Simulation summary

Formula  Space group  Case  Theory  Remark  Result
monoclinic Ni$_{4}$FeMn$_{3}$  P2/m  -  DFT-r2SCAN  -  magnetic moment 2.16 μB per atom
LiAlS2  I-42d  -  revM06  -  calculated smallest direct gap 5.942 eV
rhombohedral VBaF$_{6}$  R$\bar{3}$  -  DFT-r2SCAN  doubtful  hole mass (harmonic mean over directions) 7.852 m_e
anatase TiO$_{2}$  -  +2.25% shear strain between [001] and [100]  DFT-HSE06  -  mean distance to the nearest neighbour 1.928 Å; shortest distance from Ti to its first shell of neighbours 1.927 Å; longest distance from Ti to its first shell of neighbours 1.980 Å